We ran PBE0-D3(BJ)/SMD//B3LYP-D4 on the Si-N cleavage reaction in the SiN_x wet etch by aqueous HF (model cluster Si(NH2)2F-NHSiH3) (6 added explicit waters, c(etchant) = 1 mol/L, along the associative path) (remark: this method missed its lab check; probably overstates the barrier, as another protonated group would leave first; ωB97M-V's Si-N barriers are far below those from measured etch rates) and found that its maximum Gibbs energy rise from the reactants or any minimum to a later transition state at 25 °C is 58.2 kJ mol⁻¹ and its log10 k (Eyring, per bond, k in s⁻¹, 25 °C, 1 M etchant) is 2.6. We ran HSE06 on a vacancy of La in hexagonal La2O3 (P-3m1) (charge -2, spin 1/2, about Cs symmetry, nucleus: O with 4 La at 2.36 to 2.53 Å, 2.98 Å from the atom with the most spin) (remark: this charge is never the stable one; the state is in doubt) and found that its p-orbital spin population in the atom's PAW sphere is 0.025 electrons.